First-principles data

Compound, System, Theory, Remark, Result
"(2,4-dimethylpentadienyl)(ethylcyclopentadienyl)ruthenium adsorbed on hydroxylated monoclinic ZrO2(-111), with 4.5 bridging OH per nm²", "molecular adsorption, coverage 0.75 nm⁻²", HSE06-D3//r2SCAN+rVV10, not checked against measurements, "energy of adsorption, negative when adsorption is favorable -1.26 eV"
w-Ga0.75Sc0.25N:Al with Al at 33.3% of cation sites, "0 GPa, Ga20Al16Sc12N48 quasirandom supercell, single configuration", r2SCAN+rVV10, this method missed its lab check, εxx^∞ (x ⊥ c) 5.26; out-of-plane optical dielectric constant (parallel to c) 5.45
conversion of adsorbed Ru(CO)4 and adsorbed oxygen into adsorbed Ru(CO)3 and adsorbed CO2 on Ru(0001), -, harmonic transition-state theory on RPBE//rev-vdW-DF2, "only an estimate, as no saddle converged", "log10(kf/s⁻¹) at 200 °C, per site at unit coverages -4.0; log10(kf/s⁻¹) at 300 °C, per site at unit coverages -0.9; log10(kf/s⁻¹) at 400 °C, per site at unit coverages 1.3; log10 of the reverse rate coefficient in s⁻¹ per surface site at 300 °C, for unit coverages of the reacting species 6.0"
amorphous InGaZnO4 (cooled at 3 K/ps), "O atom (bonded to 3 In and 1 Zn at 1.95 to 2.32 Å), defect-free, quenched sample 2", r2SCAN, such values missed their lab check; a learned potential made the glass, C_Q (e²qQ/h) of ¹⁷O 1.31 MHz; asymmetry ηQ of the quadrupole coupling tensor 0.55